Relaxed structures from a DFT study of Te on As's site at the Ga core of the Frank partial of vacancy type in GaAs (F-43m)

They can include metastable forms and reference structures, such as a clean host or a free molecule. Learned potentials proposed many of the starting structures, and made any amorphous part.

The defect in the dipole's cell (As307Ga308Te, charge +1), relaxed in r2SCAN:
616
Lattice="21.3215 -21.2769 -1.8854 20.0624 21.2769 1.9412 0 0 16.0337" pbc="T T T"
As 23.969 -11.874 0.05
Ga 26.289 -11.043 0.029
As 26.289 -8.584 0.033
Ga 28.535 -7.62 0.012
As 33.069 -7.48 0.036
Ga 7.864 -6.636 0.043
As 28.507 -5.209 0.024
Ga 24.008 -4.545 0.041
As 7.915 -4.168 0.032
Ga 10.279 -3.615 -0.032
Ga 3.357 -2.955 0.03
As 24.098 -2.111 0.039
Ga 29.523 -1.704 0.023
Ga 26.355 -1.22 0.028
As 3.499 -0.47 0.042
As 19.113 -18.338 0.096
Ga 21.502 -17.574 0.096
As 21.586 -15.113 0.073
Ga 23.944 -14.336 0.06
Ga 16.948 -14.091 0.081
As 17.002 -11.629 0.071
Ga 19.349 -10.944 0.065
Ga 12.428 -10.397 0.077
As 19.38 -8.496 0.062
As 12.446 -7.944 0.089
Ga 21.702 -7.753 0.053
Ga 14.814 -7.387 0.059
Ga 35.284 -6.319 0.066
As 21.708 -5.309 0.053
As 14.848 -4.957 0.06
Ga 17.194 -4.328 0.066
Ga 30.548 -3.883 0.054
As 35.302 -3.786 0.085
Ga 37.654 -2.866 0.056
As 17.248 -1.91 0.089
Ga 19.56 -1.173 0.068
Ga 12.705 -0.597 0.095
As 37.746 -0.362 0.06
Ga 35.46 0.589 0.213
Ga 14.957 2.113 0.216
As 12.602 1.734 0.87
Ga 9.473 7.56 1.786
As 7.359 6.18 1.938
As 14.093 7.647 1.924
As 9.532 10.018 1.876
Ga 11.688 11.309 1.916
Ga 27.461 -14.292 2.035
As 27.473 -11.79 2.04
Ga 29.686 -10.631 2.015
As 29.758 -8.166 2.032
Ga 25.15 -7.768 2.041
Ga 31.891 -6.803 2.041
As 25.148 -5.317 2.042
Ga 27.404 -4.389 2.028
As 31.888 -4.286 2.045
As 4.506 -3.833 2.033
Ga 6.896 -3.164 2.034
As 27.728 -1.957 2.026
Ga 22.994 -1.247 2.049
As 7.174 -0.651 2.023
Ga 4.817 0.319 2.021
Ga 31.87 1.019 2.04
As 22.984 1.18 2.046
Ga 25.286 1.961 2.038
As 4.971 2.819 2.01
As 32.153 3.495 2.022
Ga 7.379 3.605 2.018
Ga 34.536 4.058 2.044
As 25.295 4.366 2.024
As 18.537 4.521 2.043
Ga 27.636 4.938 2.025
Ga 20.823 5.304 2.026
As 34.651 6.535 2.018
As 27.72 7.369 2.006
As 20.844 7.742 1.993
Ga 30.095 7.88 2.013
Ga 23.156 8.483 1.997
Ga 16.338 8.573 1.963
As 30.121 10.332 2
As 23.186 10.926 1.982
As 16.31 11.015 1.951
Ga 25.524 11.61 1.989
Ga 18.613 11.86 1.964
As 25.562 14.056 1.978
As 18.639 14.318 1.955
Ga 20.979 15.103 1.966
As 21.047 17.564 1.959
As 22.684 -18.405 2.104
Ga 17.941 -17.482 2.097
As 25.12 -15.147 2.067
As 18.064 -15.006 2.082
Ga 20.427 -14.273 2.078
As 20.48 -11.811 2.068
As 13.546 -11.326 2.072
Ga 22.816 -11.044 2.057
Ga 15.899 -10.71 2.074
As 22.841 -8.586 2.054
As 15.923 -8.262 2.074
As 8.957 -7.561 2.055
Ga 18.27 -7.62 2.067
Ga 11.307 -6.959 2.063
As 18.296 -5.185 2.071
As 11.325 -4.477 2.07
Ga 20.609 -4.453 2.06
Ga 13.734 -4.114 2.066
Ga 34.047 -2.957 2.058
As 20.69 -2.017 2.062
As 13.709 -1.72 2.075
Ga 16.086 -1.078 2.081
As 34.06 -0.305 2.07
Ga 38.977 0.459 2.068
As 16.257 1.313 2.092
Ga 18.522 2.092 2.063
Ga 13.995 5.253 2.127
As 11.571 4.739 2.537
As 12.746 1.495 3.385
As 10.849 6.876 3.663
Ga 12.898 8.266 3.907
As 12.894 10.698 3.927
Ga 26.276 -11.041 4.045
As 26.282 -8.581 4.047
As 12.448 -7.93 4.045
Ga 28.513 -7.585 4.029
As 33.075 -7.477 4.044
As 28.498 -5.185 4.037
Ga 24.012 -4.546 4.05
Ga 30.551 -3.879 4.045
Ga 3.357 -2.958 4.029
Ga 29.539 -1.697 4.014
Ga 26.366 -1.225 4.047
As 3.508 -0.475 4.002
Ga 1.173 0.399 4
As 30.534 0.502 4.041
As 26.399 1.155 4.045
Ga 15.041 2.107 4.027
As 8.556 2.612 4.046
As 35.619 3.055 4.037
Ga 3.754 3.653 3.997
As 28.732 4.123 4.043
As 21.912 4.453 4.037
Ga 31.116 4.493 4.043
Ga 24.216 5.197 4.045
Ga 17.432 5.341 4.046
As 31.208 6.948 4.018
Ga 33.57 7.495 4.024
As 24.269 7.626 4.002
As 17.439 7.774 3.987
Ga 26.606 8.283 3.989
Ga 19.734 8.584 3.998
As 26.639 10.716 3.987
As 19.749 11.033 3.975
Ga 29.012 11.259 4.001
Ga 15.135 11.748 3.958
Ga 22.074 11.798 3.983
As 15.159 14.225 3.957
As 22.12 14.254 3.973
Ga 24.473 14.971 3.983
Ga 17.471 15.12 3.958
As 17.506 17.593 3.953
Ga 19.878 18.397 3.959
As 19.984 20.875 3.953
As 19.11 -18.341 4.102
Ga 21.499 -17.579 4.107
As 21.583 -15.117 4.085
Ga 23.94 -14.34 4.075
Ga 16.944 -14.099 4.082
As 23.962 -11.876 4.063
As 17.001 -11.636 4.075
Ga 19.348 -10.947 4.072
Ga 12.433 -10.382 4.06
As 19.381 -8.498 4.069
Ga 21.704 -7.755 4.06
Ga 14.813 -7.366 4.084
Ga 7.857 -6.631 4.059
Ga 35.275 -6.277 4.059
As 21.712 -5.31 4.061
As 14.839 -4.931 4.093
Ga 17.19 -4.324 4.076
As 7.9 -4.16 4.063
As 35.285 -3.744 4.053
Ga 37.641 -2.85 4.065
As 24.106 -2.112 4.053
As 17.248 -1.907 4.066
Ga 19.561 -1.167 4.056
Ga 12.71 -0.789 4.135
As 37.713 -0.352 4.056
Ga 8.25 0.111 4.147
Ga 35.366 0.524 4.058
As 19.561 1.263 4.092
Ga 21.857 2.02 4.051
As 15.171 4.499 4.087
Ga 10.269 -3.64 4.176
Ga 11.03 3.086 4.251
As 10.354 -1.222 4.816
Ga 28.611 1.834 4.799
Ga 9.559 7.321 5.787
As 9.598 9.871 5.833
As 7.348 6.145 5.901
As 13.995 7.515 5.94
Ga 11.685 11.299 5.926
Ga 27.495 -14.312 6.047
As 27.489 -11.806 6.036
Ga 29.716 -10.672 5.957
As 29.773 -8.192 6.004
Ga 31.889 -6.791 6.038
Ga 27.409 -4.379 6.046
As 31.889 -4.274 6.046
As 4.47 -3.848 6.042
As 27.75 -1.949 6.045
As 34.123 -0.338 6.049
Ga 4.672 0.34 6.03
Ga 31.934 0.882 6.039
Ga 25.221 1.916 6.039
As 4.955 2.822 6
As 32.152 3.421 6.03
Ga 7.379 3.598 6.018
Ga 34.523 4.035 6.034
As 25.34 4.345 6.028
Ga 27.666 5.068 6.025
Ga 20.806 5.292 6.042
As 34.648 6.519 6.026
As 27.707 7.464 6.012
As 20.856 7.734 5.998
Ga 30.1 7.894 6.015
Ga 16.251 8.503 5.982
Ga 23.166 8.484 6.003
As 30.129 10.345 6.007
As 23.187 10.925 5.989
As 16.287 10.967 5.966
Ga 25.53 11.59 5.996
Ga 18.593 11.838 5.976
As 25.561 14.042 5.99
As 18.63 14.302 5.966
Ga 20.972 15.095 5.973
As 21.045 17.558 5.964
As 22.696 -18.404 6.113
Ga 17.939 -17.481 6.099
As 25.138 -15.147 6.075
As 18.061 -15.004 6.088
Ga 20.423 -14.272 6.085
As 20.478 -11.81 6.077
As 13.535 -11.305 6.076
Ga 22.813 -11.041 6.067
Ga 15.897 -10.723 6.078
As 22.84 -8.583 6.064
As 15.925 -8.281 6.076
Ga 25.149 -7.762 6.052
As 8.971 -7.567 6.06
Ga 18.269 -7.625 6.074
Ga 11.357 -7.088 6.077
As 25.152 -5.311 6.054
As 18.292 -5.192 6.076
As 11.411 -4.662 6.084
Ga 20.604 -4.459 6.065
Ga 13.746 -4.01 6.101
Ga 6.837 -3.165 6.064
Ga 34.068 -2.959 6.054
As 20.664 -2.026 6.067
As 13.857 -1.567 6.142
Ga 22.974 -1.258 6.055
Ga 16.207 -1.035 6.087
As 6.927 -0.636 6.084
Ga 38.969 0.456 6.059
As 22.944 1.168 6.05
As 16.057 1.366 6.133
Ga 18.387 2.107 6.079
As 18.508 4.532 6.069
Ga 13.901 5.067 6.074
As 12.108 3.43 6.385
As 10.384 -1.187 7.342
Ga 28.611 1.836 7.273
As 10.705 6.858 7.843
Ga 12.831 8.192 7.936
As 12.876 10.655 7.935
Ga 26.289 -11.041 8.044
As 26.291 -8.583 8.049
Ga 28.537 -7.617 8.023
As 33.07 -7.464 8.047
As 28.512 -5.207 8.039
As 7.915 -4.168 8.049
Ga 30.553 -3.882 8.048
Ga 10.279 -3.615 7.985
Ga 3.356 -2.955 8.047
Ga 26.363 -1.22 8.036
Ga 8.336 0.207 7.964
Ga 1.171 0.401 8.031
As 30.532 0.502 8.034
Ga 35.367 0.522 8.04
As 26.4 1.159 8.034
As 8.587 2.82 8.046
As 35.619 3.052 8.033
Ga 3.774 3.654 8.005
As 28.731 4.13 8.012
As 21.92 4.451 8.039
Ga 31.117 4.494 8.013
Ga 24.221 5.196 8.013
As 31.207 6.95 8.016
Ga 33.566 7.51 8.019
As 24.267 7.625 8.012
As 17.45 7.771 7.981
Ga 26.604 8.28 8.031
Ga 19.741 8.581 7.992
As 26.636 10.712 8.012
As 19.75 11.028 7.981
Ga 29.007 11.256 8.008
Ga 15.111 11.746 7.957
Ga 22.073 11.792 7.99
As 15.144 14.235 7.951
As 22.112 14.247 7.98
Ga 24.461 14.96 7.987
Ga 17.464 15.123 7.964
As 17.507 17.597 7.956
Ga 19.882 18.403 7.965
As 19.999 20.881 7.956
As 19.113 -18.338 8.102
Ga 21.502 -17.574 8.108
As 21.586 -15.113 8.088
Ga 23.944 -14.335 8.076
Ga 16.948 -14.091 8.09
As 23.97 -11.873 8.066
As 17.002 -11.629 8.086
Ga 19.349 -10.944 8.08
Ga 12.428 -10.397 8.094
As 19.38 -8.496 8.079
As 12.446 -7.944 8.107
Ga 21.702 -7.753 8.069
Ga 14.814 -7.387 8.076
Ga 7.864 -6.636 8.06
Ga 35.273 -6.276 8.066
As 21.709 -5.308 8.069
As 14.848 -4.957 8.077
Ga 24.008 -4.544 8.057
Ga 17.194 -4.328 8.083
As 35.285 -3.743 8.063
Ga 37.642 -2.851 8.07
As 24.104 -2.11 8.056
As 17.248 -1.911 8.105
Ga 29.54 -1.698 8.055
Ga 19.561 -1.173 8.084
Ga 12.705 -0.596 8.112
As 3.503 -0.471 8.058
As 37.714 -0.353 8.063
As 19.567 1.257 8.052
Ga 21.861 2.017 8.053
As 15.113 4.514 8.117
Ga 17.388 5.342 8.079
Ga 14.956 2.112 8.232
Ga 10.731 4.351 8.162
As 12.601 1.734 8.887
Ga 9.473 7.564 9.802
As 14.094 7.646 9.939
As 9.533 10.023 9.891
Ga 11.686 11.322 9.927
Ga 29.686 -10.631 10.031
As 29.759 -8.166 10.046
Ga 27.405 -4.389 10.041
As 4.506 -3.833 10.049
As 27.728 -1.956 10.05
As 7.174 -0.652 10.04
As 34.06 -0.304 10.027
Ga 4.817 0.319 10.037
Ga 31.87 1.019 10.035
Ga 25.286 1.961 10.042
As 4.971 2.82 10.027
As 32.153 3.495 10.037
Ga 7.379 3.606 10.035
Ga 34.535 4.058 10.019
As 25.295 4.366 10.037
Ga 27.636 4.938 10.031
Ga 20.823 5.303 10.042
As 7.36 6.182 9.954
As 34.651 6.536 10.024
As 27.72 7.369 10.019
As 20.844 7.742 10.009
Ga 30.095 7.88 10.018
Ga 23.156 8.483 10.013
Ga 16.339 8.572 9.977
As 30.121 10.332 10.014
As 23.186 10.926 9.999
As 16.312 11.013 9.962
Ga 25.525 11.61 10.005
Ga 18.614 11.86 9.98
As 25.562 14.056 9.994
As 18.639 14.318 9.97
Ga 20.979 15.103 9.982
As 21.047 17.563 9.974
As 22.684 -18.404 10.118
Ga 17.961 -17.469 10.104
As 25.12 -15.147 10.083
As 18.068 -14.997 10.095
Ga 20.432 -14.269 10.093
Ga 27.461 -14.292 10.051
As 20.481 -11.808 10.084
As 27.473 -11.79 10.056
As 13.547 -11.33 10.088
Ga 22.818 -11.042 10.073
Ga 15.899 -10.711 10.09
As 22.841 -8.585 10.07
As 15.923 -8.263 10.091
Ga 25.15 -7.768 10.055
As 8.958 -7.561 10.072
Ga 18.27 -7.621 10.084
Ga 11.308 -6.959 10.081
Ga 31.892 -6.804 10.055
As 25.149 -5.317 10.058
As 18.296 -5.185 10.088
As 11.325 -4.477 10.087
Ga 20.609 -4.454 10.076
As 31.888 -4.286 10.051
Ga 13.734 -4.114 10.083
Ga 6.896 -3.164 10.051
Ga 34.047 -2.957 10.053
As 20.69 -2.018 10.078
As 13.709 -1.72 10.092
Ga 22.994 -1.247 10.063
Ga 16.086 -1.078 10.097
Ga 38.977 0.459 10.051
As 22.984 1.18 10.059
As 16.257 1.312 10.108
Ga 18.522 2.091 10.077
As 18.538 4.52 10.06
Ga 13.995 5.252 10.142
As 11.571 4.739 10.554
As 12.746 1.495 11.402
As 10.849 6.877 11.678
Ga 35.459 0.592 11.884
Ga 12.898 8.266 11.92
As 12.893 10.698 11.936
As 15.159 14.225 11.946
Ga 28.511 -7.587 12.04
Ga 30.547 -3.88 12.039
As 35.302 -3.786 12.031
Ga 3.357 -2.958 12.045
Ga 29.522 -1.703 12.047
As 3.505 -0.474 12.017
Ga 1.17 0.401 12.012
As 30.482 0.513 12.016
Ga 15.042 2.107 12.044
As 35.631 3.091 12.029
Ga 3.755 3.653 12.013
Ga 31.103 4.513 12.037
As 31.204 6.96 12.03
Ga 33.572 7.489 12.035
As 24.269 7.626 12.017
As 17.44 7.774 12.003
Ga 26.605 8.285 12.002
Ga 19.734 8.583 12.014
As 26.639 10.717 12.003
As 19.749 11.032 11.991
Ga 29.012 11.258 12.016
Ga 15.135 11.748 11.963
Ga 22.074 11.797 12
As 22.12 14.254 11.989
Ga 24.474 14.971 12
Ga 17.471 15.12 11.971
As 17.506 17.593 11.96
Ga 19.878 18.398 11.973
As 19.983 20.875 11.961
As 19.112 -18.33 12.119
Ga 21.505 -17.577 12.124
As 21.584 -15.115 12.102
Ga 23.941 -14.34 12.091
Ga 16.946 -14.101 12.099
As 23.962 -11.876 12.08
As 17 -11.638 12.092
Ga 26.276 -11.042 12.061
Ga 19.348 -10.948 12.089
Ga 12.435 -10.385 12.076
As 26.281 -8.582 12.062
As 19.38 -8.499 12.086
As 12.448 -7.933 12.062
Ga 21.703 -7.756 12.076
As 33.074 -7.493 12.055
Ga 14.813 -7.367 12.101
Ga 7.857 -6.632 12.076
Ga 35.285 -6.32 12.059
As 21.711 -5.311 12.078
As 28.495 -5.187 12.053
As 14.839 -4.932 12.11
Ga 24.011 -4.547 12.065
Ga 17.19 -4.325 12.093
As 7.9 -4.161 12.08
Ga 37.652 -2.864 12.079
As 24.099 -2.113 12.07
As 17.247 -1.907 12.083
Ga 19.559 -1.167 12.072
Ga 26.357 -1.225 12.055
As 37.744 -0.36 12.059
As 26.374 1.155 12.062
As 19.558 1.262 12.107
Ga 21.854 2.02 12.063
As 8.556 2.612 12.062
As 28.722 4.133 12.058
As 15.171 4.499 12.103
As 21.912 4.454 12.053
Ga 24.215 5.198 12.058
Ga 17.432 5.341 12.062
Ga 10.269 -3.64 12.193
Ga 12.71 -0.788 12.151
Ga 8.249 0.111 12.165
Ga 11.03 3.086 12.268
As 10.353 -1.222 12.833
Ga 28.575 1.848 12.811
Ga 9.56 7.317 13.802
As 9.597 9.866 13.848
As 7.348 6.143 13.917
Ga 11.687 11.287 13.939
Ga 29.713 -10.686 13.974
As 29.756 -8.21 14.021
Ga 4.669 0.34 14.047
As 4.954 2.821 14.016
As 32.134 3.477 14.046
Ga 7.379 3.597 14.034
As 25.336 4.347 14.045
Ga 27.66 5.079 14.042
As 34.648 6.511 14.043
As 13.994 7.516 13.955
As 27.704 7.472 14.029
As 20.856 7.734 14.015
Ga 30.097 7.899 14.032
Ga 16.25 8.504 13.997
Ga 23.166 8.484 14.02
As 30.13 10.347 14.024
As 23.187 10.925 14.006
As 16.285 10.968 13.977
Ga 25.53 11.59 14.013
Ga 18.592 11.837 13.991
As 25.561 14.042 14.007
As 18.629 14.302 13.98
Ga 20.972 15.095 13.989
As 21.045 17.558 13.979
As 22.695 -18.403 14.132
Ga 17.959 -17.468 14.126
As 25.137 -15.149 14.092
As 18.065 -14.996 14.109
Ga 20.428 -14.268 14.104
Ga 27.495 -14.316 14.065
As 20.479 -11.808 14.095
As 27.485 -11.81 14.053
As 13.537 -11.31 14.094
Ga 22.814 -11.04 14.084
Ga 15.898 -10.725 14.096
As 22.84 -8.583 14.081
As 15.924 -8.282 14.093
Ga 25.148 -7.763 14.068
As 8.972 -7.568 14.078
Ga 18.268 -7.626 14.091
Ga 11.357 -7.088 14.094
Ga 31.875 -6.851 14.055
As 25.15 -5.312 14.071
As 18.291 -5.193 14.093
As 11.411 -4.662 14.1
Ga 20.603 -4.46 14.082
Ga 27.407 -4.381 14.063
As 31.833 -4.346 14.063
Ga 13.746 -4.01 14.117
As 4.47 -3.848 14.058
Ga 34.071 -3.279 14.073
Ga 6.837 -3.165 14.081
As 20.66 -2.027 14.084
As 27.737 -1.949 14.062
Ga 22.968 -1.258 14.072
Ga 16.207 -1.035 14.104
As 6.925 -0.636 14.101
Te 34.102 -0.363 14.066
Ga 38.974 0.472 14.076
Ga 31.731 1.01 14.055
As 22.93 1.168 14.067
Ga 25.201 1.92 14.056
Ga 18.387 2.107 14.096
Ga 34.526 4.023 14.051
As 18.508 4.532 14.086
Ga 13.901 5.067 14.09
Ga 20.806 5.292 14.059
As 13.857 -1.567 14.159
As 16.057 1.366 14.15
As 12.108 3.429 14.402
Ga 28.575 1.849 15.294
As 10.384 -1.187 15.359
As 10.705 6.856 15.86
Ga 8.335 0.207 15.98
Ga 3.774 3.653 16.022
As 28.722 4.14 16.03
Ga 24.22 5.197 16.033
As 31.204 6.962 16.038
Ga 33.568 7.503 16.042
As 24.266 7.625 16.03
As 17.448 7.774 15.998
Ga 12.832 8.188 15.953
Ga 19.74 8.581 16.009
As 12.876 10.65 15.952
As 26.636 10.713 16.03
As 19.749 11.029 15.997
Ga 29.007 11.256 16.027
Ga 15.113 11.736 15.974
Ga 22.072 11.792 16.007
As 15.147 14.225 15.968
As 22.111 14.247 15.997
Ga 24.46 14.96 16.004
Ga 17.466 15.116 15.98
As 17.512 17.594 15.972
Ga 19.887 18.403 15.982
As 19.998 20.882 15.973
Ga 1.167 0.402 16.053
As 30.481 0.513 16.093
As 26.375 1.16 16.051
As 19.565 1.257 16.071
Ga 21.858 2.018 16.075
As 8.587 2.819 16.062
As 35.63 3.087 16.075
As 15.112 4.516 16.134
As 21.919 4.451 16.057
Ga 31.104 4.514 16.052
Ga 17.387 5.344 16.096
Ga 26.603 8.282 16.052
Ga 10.731 4.35 16.179
